When P substituting for Mo at the coincidence interface of tetragonal MoSi2(110) with Ta-terminated WC-type TaN(0001) (one solute atom per 0.71 nm², matched at 4:9 surface cells, rotated by 0.1°, TaN strained by 2.8% and 2.5%) is calculated with DFT (r2SCAN) (remark: this method missed its lab check; an idealized interface, with no sites tried inside the TaN; the host has moments that may be an artifact; the conductor would break within itself first), the Rice-Wang change in the work of separation per solute atom (negative if embrittling) (solute on the TaN fracture surface) is -3.14 eV and the change in the work of separation per area (solute on the TaN fracture surface) is -0.71 J/m².

When the B$_2$H$_6$/Ge(100) adsorption system, bare p(2×2) substrate with buckled dimers (coverage 0.78 per nm², reacted: 1 of its B on 1 Ge, 1 of its H on 1 Ge, rearranged, and in the adsorbate 1 B-H bond opened) is calculated with RPBE-D3//r2SCAN+rVV10 (remark: the same calculation in r2SCAN+rVV10 missed its lab check; other products may be lower), the reactive adsorption energy from the gas (negative if exothermic) is -0.32 eV.

When the band of the Hf-Cl stretch of Cl bonded to Hf (the higher in wavenumber of 2 such; one mode per cell) at the reacting site after the step HfCl4 → HfCl3* + Cl* on bare GaAs(110) (1.4 nm² cell) is calculated with rev-vdW-DF2 (remark: the product may have lower forms), the mean length of the stretching bonds is 2.296 Å.

We ran DFT (r2SCAN) on a Zn atom (bonded to 4 O; 3.20 Å from the defect) at an O vacancy holding one H (charge +1; as H on metal; the missing O was bonded to 2 In and 1 Zn; nearest metals In at 2.1 Å, In at 2.1 Å, Zn at 2.2 Å, In at 3.2 Å and Zn at 3.2 Å) in amorphous In-Ga-Zn oxide (In:Ga:Zn = 5:1:3) (remark: such values missed their lab check; a learned potential made the glass) and found that its quadrupole coupling C_Q of ⁶⁷Zn is -16.3 MHz and its field-gradient asymmetry η is 0.70.

We ran LAK on r2SCAN geometries on Nb-substituted ZnO (P63mc, Zn-site dopant fraction 2.78%, dopant concentration 1.2×10²¹ cm⁻³) (periodic array of neutral dopants, at the undoped r2SCAN lattice, site symmetry m, no spin-orbit coupling) (remark: the same calculation in HSE06 missed its lab check; another form is close in energy, and other methods may prefer it) and found that its calculated change in the band gap on doping (between the host-like band edges) is 0.034 eV.

When the gas-phase ligand exchange Pt(acac)2 + Si2H6 → PtH(acac) + CH3C(O)CHC(CH3)OSiH2SiH3 (acac: acetylacetonate) is calculated with ωB97M-V//ωB97X-D3(BJ), the Eckart tunneling factor at the highest transition state (100 °C) is 1, the Eckart tunneling factor at the highest transition state (200 °C) is 1, the Eckart tunneling factor at the highest transition state (300 °C) is 1 and the Eckart tunneling factor at the highest transition state (400 °C) is 1.

We ran DFT (PBEsol) on polar orthorhombic ZrO$_2$ (space group 29) with a cation-site Ti fraction of 6.25% ((111) film, +1% biaxial strain, one Zr$_{30}$Ti$_2$O$_{64}$ SQS, lowest-barrier unconstrained switching path found, 32 f.u.) (remark: not checked against measurements) and found that its switching barrier is 25.8 meV per formula unit.

We ran transition-state theory on optB88-vdW//r2SCAN+rVV10 on the reaction Hf(NMe2)4 → HfC8H24N4(H)* (in which the surface's O-H bond parts, with what it took from the surface in brackets; Hf(NMe2)4 = tetrakis(dimethylamido)hafnium) at a full inhibitor layer of ethanethiol (bound by EtSH + OH* → C2H5S* + H2O; 3.3 per nm²) on amorphous HfO2 with 6.7 OH per nm² (1.19 nm² cell, gas at 10 Pa) (remark: not checked against measurements; an unconfirmed saddle; one patch of a glass that a learned potential made; with estimated vibrations) and found that its log10 of the reverse rate constant in s⁻¹ (250 °C) is 8.9 and its log10 of the forward rate per site in s⁻¹, ignoring the reverse reaction (250 °C) is 2.0.